DFT results

r2SCAN+rVV10 predicts that BaGa2Bi2 in I4/mmm has an interband ε_2 averaged over 800–2500 nm of 20.
DFT (r2SCAN) gives monoclinic Ca₂Ir₂GaSn₃ in #8 an interband ε_2 averaged over 800–2500 nm of 25.
DFT (r2SCAN) gives tetragonal CaVMnP₂ in #119 an interband ε_2 averaged over 800–2500 nm of 15.
DFT (r2SCAN) predicts that tetragonal MgIr₄Sn₆ in #121 has an interband ε_2 averaged over 800–2500 nm of 13.
DFT (r2SCAN) gives orthorhombic Zr₂Ru in #63 an interband ε_2 averaged over 800–2500 nm of 40.
DFT (r2SCAN) predicts that hexagonal ScRu₆As₄ in #187 has an interband ε_2 averaged over 800–2500 nm of 36.
DFT (r2SCAN) predicts that hexagonal Zr₄C₃P in #194 has an interband ε_2 averaged over 800–2500 nm of 19.
DFT (r2SCAN) gives ScHf2Cu4Si4 in Immm an interband ε_2 averaged over 800–2500 nm of 23.
DFT (r2SCAN) gives tetragonal CrMn₆GaN₂ in #123 an interband ε_2 averaged over 800–2500 nm of 22.
DFT (r2SCAN) gives hexagonal HfV₆P₄ in #187 an interband ε_2 averaged over 800–2500 nm of 44.
DFT (r2SCAN) gives Co4PdPt5 in P4/mmm an interband ε_2 averaged over 800–2500 nm of 47.
DFT (r2SCAN) predicts that rhombohedral Ta₄WC₅ in #166 has an interband ε_2 averaged over 800–2500 nm of 41.
DFT (r2SCAN) predicts that orthorhombic Pd₅Pt₂Cu in #71 has an interband ε_2 averaged over 800–2500 nm of 49.
r2SCAN+U predicts that tetragonal CrRhO₄ in #109 has an interband ε_2 averaged over 800–2500 nm of 12.
DFT (r2SCAN) predicts that tetragonal ZrRu₂RhB in #123 has an interband ε_2 averaged over 800–2500 nm of 19.
DFT (r2SCAN) predicts that tetragonal Nb₃PdAg in #107 has an interband ε_2 averaged over 800–2500 nm of 45.
DFT (r2SCAN) gives tetragonal ScMgHf₂N in #123 an interband ε_2 averaged over 800–2500 nm of 16.
DFT (r2SCAN) predicts that tetragonal Ca₂Rh₂GeSi in #99 has an interband ε_2 averaged over 800–2500 nm of 19.
DFT (r2SCAN) predicts that tetragonal Fe₂NiB₂ in #127 has an interband ε_2 averaged over 800–2500 nm of 35.
DFT (r2SCAN) predicts that tetragonal ordered In₀.₇₅Ga₀.₂₅ in #123 has an interband ε_2 averaged over 800–2500 nm of 53.
DFT (r2SCAN) gives orthorhombic YSc₂Cu₄Si₄ in #71 an interband ε_2 averaged over 800–2500 nm of 20.
DFT (r2SCAN) gives orthorhombic Ba₂PdSi in #38 an interband ε_2 averaged over 800–2500 nm of 17.
DFT (r2SCAN) predicts that tetragonal Ca₂CoAl₄Ge₂ in #139 has an interband ε_2 averaged over 800–2500 nm of 16.
DFT (r2SCAN) predicts that tetragonal Nb₅Ge₂As in #140 has an interband ε_2 averaged over 800–2500 nm of 39.
DFT (r2SCAN) gives Y6GeAs2Se3 in C2/m an interband ε_2 averaged over 800–2500 nm of 1.2.
r2SCAN+rVV10 predicts that hexagonal Ni₂SnTe₂ in #194 has an interband ε_2 averaged over 800–2500 nm of 36.
DFT (r2SCAN) gives Pd2CuZn in P4/mmm an interband ε_2 averaged over 800–2500 nm of 28.
DFT (r2SCAN) predicts that Th2ZrB6C3 in P6/mmm has an interband ε_2 averaged over 800–2500 nm of 36.
r2SCAN+rVV10 gives orthorhombic In₅Te₃ in #63 an interband ε_2 averaged over 800–2500 nm of 27.
DFT (r2SCAN) predicts that tetragonal MgRh₂Ga₄ in #136 has an interband ε_2 averaged over 800–2500 nm of 25.
DFT (r2SCAN) predicts that Mg2RuIn in Immm has an interband ε_2 averaged over 800–2500 nm of 26.
DFT (r2SCAN) predicts that monoclinic ZrZn₁₁Ga in #12 has an interband ε_2 averaged over 800–2500 nm of 33.